First-principles data

Formula, Symmetry, Case, Functional, Remark, Formation enthalpy [eV]
rock salt potassium hydride, -, "neutral native K interstitial (K(i)), H-rich limit, 32-atom supercell", LDA, doubtful: it includes the strain energy of another functional's geometry, 2.60
HfNb2TiO8, Pm, "neutral O-site vacancy (VO) (site 1 of 8), supercell size: 24 atoms, reference: pure elements", MACE-MPA-0 (machine-learned potential), doubtful: it relaxed to a cell whose proportions differ from the given one's by over 8%, 5.46
Ti2Pt2Cu2InAl, P-4m2, "neutral Cu-site vacancy (VCu), supercell size: 32 atoms, reference: pure elements", LDA, doubtful: it includes the strain energy of another functional's geometry, 0.32
Cu4GaTe5, Cm, "neutral Te-site vacancy (VTe) (site 3 of 5), supercell size: 30 atoms, reference: pure elements", r2SCAN, -, 1.50
PtNiAgAl3, P3m1, "neutral Pt-site vacancy (VPt), supercell size: 24 atoms, reference: pure elements", r2SCAN, -, 1.27
Ba6RhSb2, P31m, "neutral Ba-site vacancy (VBa) (11-fold site), supercell size: 27 atoms, reference: pure elements", vdW-DF3-opt1, doubtful: it includes the strain energy of another functional's geometry, 0.64
Ba2ScTaO6, P4/mmm, "neutral O-site vacancy (VO) (next to 2 Ta), supercell size: 40 atoms, reference: pure elements", r²SCAN+rVV10, -, 6.96
Hf3ZrCo4, R-3m, "neutral Hf vacancy (site 1 of 2), 32-atom cell, from the pure elements", TM, doubtful: it includes the strain energy of another functional's geometry, 3.59